First-principles data

DFT-r2SCAN gives Li4Zn2GaNbS8 [P-42m] a formation energy of -1.12 eV per atom.
DFT-r2SCAN predicts that the copper zinc sulfide CuZnS<sub>2</sub> [I-42d, #122] has a shear modulus of 21 GPa and a Young's modulus of 57 GPa.